First-principles data

WC gives neutral V_{N} (site 3 of 6) in Al2 In1 N3 (P3m1, no. 156) (supercell of 48 atoms) (remark: doubtful) a total magnetization of the cell of 0.154 μ_B and a largest atomic spin magnetic moment of 0.004 μ_B.

HSE06@PBE predicts that neutral Pb_{Ba} in Ba2 O6 Pb1 Zr1 (Fm-3m, no. 225) (supercell of 40 atoms) has a computed width of the largest electronic gap close to E_F of 4.045 eV and a computed ε(lowest unoccupied) − ε(highest occupied) of 4.045 eV.

r2SCAN predicts that a (100) slab of ordered Ga0.8Al0.2Sb (Imm2, no. 44) (d_slab = 4.3 Å) has a surface formation energy of 0.48 J m-2.

PBEsol gives a (11-20) slab of Mg3 S1 Se2 (P3m1, no. 156) (d_slab = 8.3 Å) a surface formation energy of 0.52 J m-2.

PBE gives a (110) slab of germanium (10.2 Å slab, dangling bonds saturated with H) a computed direct band gap of 0.880 eV.

LDA predicts that a neutral Pt vacancy in NiPtF6 (R-3) (32-atom cell) has a mean outward relaxation of the nearest neighbours around the defect of 0.135 Å and a largest atomic shift in the host crystal of 0.205 Å.

HSE06 gives I_{Te} (site 3 of 4) in S4 Te4 V3 W1 (P3m1, no. 156) (with 6.25% iodine) a total magnetization of the cell of 12.56 μ_B and a largest atomic spin magnetic moment of 1.501 μ_B.

r2SCAN predicts that Be3 Mg1 O4 (I-42m, no. 121) has a unit-cell parameter a of 4.032 Å and a lattice parameter c of 7.801 Å.

r2SCAN predicts that ordered AlP0.25As0.5Sb0.25 (R3m, no. 160) has a computed direct band gap of 1.091 eV.

PBE gives the (100) surface of Zn2SeS (Pmn21) (3.9 Å film) a conduction band minimum below the vacuum level of 2.73 eV.

MACE-MPA-0+D3(BJ) (machine-learned potential) gives Pt1 S4 Sn1 (P2/m, no. 10) a mean atomic volume of 20.5 Å3/atom.

PET-MAD-S 1.6 (machine-learned potential) predicts that Al1 Ga3 In2 P6 (Cm, no. 8) has a mean atomic volume of 22.1 Å3/atom.

optB88-vdW gives Cl6 Co1 Cs2 Ni1 (P-3m1, no. 164) (remark: doubtful: it includes the strain energy of another functional's geometry) an enthalpy of formation of -1.45 eV atom⁻¹.

LDA predicts that a (001) film of tin dioxide (thickness: approx. 8 Å) has a conduction band minimum below the vacuum level of 6.28 eV.

rev-vdW-DF2 gives a sheet of S1 Se5 Sn3 (Cm, no. 8) (1-layer slab) (remark: doubtful) a conduction band minimum below the vacuum level of 5.37 eV.

r2SCAN predicts that a neutral C interstitial in La2TiMoN4 (P-6m2) (32-atom cell, from the pure elements) (remark: doubtful: it includes the strain energy of another functional's geometry) has a formation energy of 3.53 eV.

optB88-vdW predicts that C1 N2 Zr3 (P-3m1, no. 164) has a DOS near E_F (about ±0.4 eV) of 0.281 states/eV per atom.

PET-MAD-S 1.6 (machine-learned potential) predicts that ordered Ga2.5Al0.5N2P (P3m1, no. 156) has a K_0 of 138 GPa.

PBE+D3 gives Sb4SeS3I4 (Pm) an enthalpy of formation of -0.57 eV atom⁻¹.

PBEsol gives TaRu (R-3m) a unit-cell parameter a of 2.916 Å and a lattice parameter c of 12.82 Å.

PBEsol predicts that a (110) slab of zinc-blende Si0.5Ge0.5 (9.8 Å slab, dangling bonds saturated with H) has a centre-to-centre vertical distance between the film's highest and lowest atoms other than hydrogen of 7.801 Å and a minimum pair distance r_min (H atoms omitted) of 2.390 Å.

LDA predicts that the (0001) surface of TaSi (P63/mmc) (14.8 Å film) has a workfunction of 4.96 eV.

HSE06 gives the (001) surface of Cs2CdF4 (I4/mmm) (7.4 Å film) a computed direct band gap of 6.492 eV.

PBEsol predicts that neutral Hf_{Zr} (next to 3 C and 3 N) in C1 Hf1 N2 Zr2 (P3m1, no. 156) (24 atoms per supercell, pure elements as reference) has a formation energy of -0.12 eV.